Computed values

crystal; symmetry; method; remark; mixing enthalpy with respect to P4/nmm PuOF and P4/nmm PuSF [meV/atom]
Pu₂SOF₂; P4̄m2; PBEsol+U; doubtful: it includes the strain energy of another functional's geometry; 173.6
Pu₄S₃OF₄; I4̄2m; BEEF-vdW; doubtful: it includes the strain energy of another functional's geometry; 63.74